DFT results

Calculations on ordered Mg0.5Cd0.5S (R3m) with DFT-r2SCAN yield an average on-site IFC (Mg) of 106 N/m, an average on-site IFC (Cd) of 101 N/m and an average on-site IFC (S) of 126 N/m.
Calculations on SrSnOSe (Pnma) with r²SCAN and r²SCAN+rVV10 yield a maximum polar-mode LO frequency ωLO of 597 cm^-1.